Simulation summary

compound	system	method	remark	result
gaseous PH2Me	-	PBE0-D3(BJ)	-	R(P-H), central atom-ligand 1.420 Å; R(P-C), central atom-ligand 1.850 Å; intrinsic atomic orbital charge on the central P 0.17 e; net atomic charge of the central phosphorus atom by Bader partitioning 1.50 e
polar orthorhombic (Pca21) Hf0.5Zr0.5O2 with La on 3.12% of the cation sites, Al on 3.12% of the cation sites and compensating vacancies on 1.56% of the O sites	stress-free, one quasi-random Hf15Zr15LaAlO63 cell, uniform polarization reversal through the tetragonal structure	HSE06 on r²SCAN+rVV10 geometries	the tetragonal structure is distorted	theoretical E_gap (at the transition state) 5.2 eV
Cl interstitial in amorphous In-Ga-Zn-O (In:Ga:Zn = 1:2:1)	Fermi level at the conduction band minimum, against ½Cl2	DD-PBE0	a learned potential made the glass; not checked against measurements	standard deviation of the site-dependent formation energy for the charge state q = -1 0.60 eV
t-ZrO2 (110) slab in vacuum (P42/nmc, 6 cation layers)	indexed on a 3.6 × 3.6 × 5.2 Å cell, with 1 × (3 O replaced by 2 N) on each face per 26 Å² cell	r²SCAN+rVV10	not checked against measurements; it may have no barrier to the lower form; only metastable; the k-mesh can miss a band edge	bulk-referenced EA on the higher-vacuum-level side of the slab 3.70 eV; bulk-based EA of the surface with the lower E_vac 1.99 eV
dissociative attachment process e + BH2(CF3) → H⁻ + BH(CF3) in the gas phase	-	CCSD(T)//ωB97X-D3(BJ)	not checked against measurements	thermodynamic threshold energy at 0 K 3.84 eV
CH3N(C)CH2CNCH2 adsorbed on Co(0001)	-	rev-vdW-DF2	-	minimum adsorbate–surface C–Co distance 1.81 Å; minimum adsorbate–surface N–Co distance 1.88 Å; longest C–N bond in the adsorbed species 1.46 Å; d(C–C) in the adsorbate 1.51 Å
amorphous HfO2 surface bearing 6.7 OH groups per nm²	(cyclopentadienyl)tris(dimethylamido)hafnium adsorbed on a full inhibitor layer of pyrrole (bound by pyrrole + OH* → C4H4N* + H2O; 3.3 per nm²), 1.19 nm² cell	transition-state theory on optB88-vdW//r²SCAN+rVV10	not checked against measurements; one patch of a glass that a learned potential made; with estimated vibrations	Arrhenius desorption activation energy of the intact molecule at 250 °C 1.15 eV; log10[k_des,mol (s⁻¹)] at 150 °C 5.3; log10[k_des,mol (s⁻¹)] at 250 °C 8.0; log10[k_des,mol (s⁻¹)] at 350 °C 9.8
a-Si3N4 with 4.3 NH2/nm² and 4.3 NH/nm²	etch step (*N)3SiF + HF(g) → (*N)2SiF2 + *NH (HF breaking the Si-N back bond), at the Si that starts bonded to F at 1.60, N at 1.73, N at 1.76 and N at 1.78 Å, whose 1.78 Å bond breaks, 1.16 nm² cell	r²SCAN+rVV10	its edge-sharing tetrahedra may be unusually reactive; one patch of a glass that a learned potential made; one site of one small amorphous model; the surface is metastable, as it has a lower form	zero-point energy correction to the reaction energy relative to the separated reactants 0.13 eV
the gas-phase ligand exchange SiHCl3 + AlH(CH3)2 → SiH2Cl2 + Al(CH3)2Cl	-	ωB97X-D3(BJ)	-	entropy change of the reaction at 298 K and 1 bar 4.9 J/(mol K); ΔZPE_rxn 4.9 kJ/mol
SiO2(101) surface (α-cristobalite) bearing 4.9 OH/nm² as single silanols	reaction O-Mo(NMe2)3* + H2O → O-Mo(NMe2)2(OH)* + HNMe2 (co-reactant's ligand exchange; following O-H* + Mo(NMe2)4 → O-Mo(NMe2)3* + HNMe2; the grafted Mo is bonded to one O of the surface), 1.63 nm² cell	r²SCAN+rVV10	this method missed its lab check on barriers; a lower path may exist; a structure isn't fully relaxed	reverse activation energy from the adsorbed products 0.36 eV; overall barrier height, largest energy difference between any state and a later, higher one, counting desorption 0.92 eV
gas-phase reaction [Zn(Me-amd)2]2 → 2 Zn(Me-amd)2	Me-amd: N,N'-dimethylacetamidinato	ωB97M(2)//PBE0-D3(BJ)	not checked against measurements	Δ_dissH(298 K) 141.1 kJ/mol
bare Pt(111) surface	reaction MoCl5 → MoCl4* + Cl* at a full inhibitor layer of ethanol (bound by EtOH → C2H5O* + ½ H2; 4.2 per nm²), less one molecule per cell,, 1.67 nm² cell	r²SCAN+rVV10	not checked against measurements; from a constrained structure, not a true saddle; the inhibitors move aside, over an unknown barrier	transition-state energy relative to the separated reactants -1.48 eV; energy barrier with respect to the adsorbed state 0.38 eV; ΔE‡ shift of the TS level by the inhibitor (inhibited − uninhibited, best site on each) 1.63 eV
the gas-phase ion-pair formation e⁻ + WOCl4(OMe2) → WOCl4⁻ + Me2O⁺ + e⁻	-	B2GP-PLYP-D3(BJ)//ωB97X-D3(BJ)	not checked against measurements	thermodynamic threshold energy at 0 K 7.12 eV
Sr3Ti2O7:Zr (Ruddlesden-Popper structure, 1 Zr in place of Ti per 2 f.u.)	stress-free, space group C2	r²SCAN+rVV10	not checked against measurements	effective number of neighbours coordinating zirconium 6; Δr_max(Zr) from the ideal site 0.03 Å; mean distance between titanium and its coordinating neighbours 1.958 Å; minimum bond length around Ti 1.929 Å; effective number of neighbours coordinating titanium 6; Δr_max(Ti) from the ideal site 0.07 Å
reactant complex of the gas-phase protolysis CuCl + (CH3)3CNH2 → Cu((CH3)3CNH) + HCl	singlet	ωB97X-D3(BJ)	-	Cu–Cl distance (bond broken in the reaction) 2.09 Å; Mayer bond order of the Cu–Cl bond broken in the reaction 0.96; H–N distance (bond broken in the reaction) 1.02 Å; Mayer bond order of the H–N bond broken in the reaction 0.96; distance between the Cu and N atoms that become bonded in the reaction 1.95 Å; Cu-N MBO (bond formed on reaction) 0.51
bare TiN(100) surface	bis(tert-butylimido)bis(dimethylamido)molybdenum adsorbed on a full inhibitor layer of butylphosphonic acid (bound by BuPO3H2 → PC4H10O3* + ½ H2; 5.6 per nm²), less one molecule per cell,, 1.78 nm² cell	rev-vdW-DF2//r²SCAN+rVV10	not checked against measurements	E_ads of the molecule (negative = bound) -0.65 eV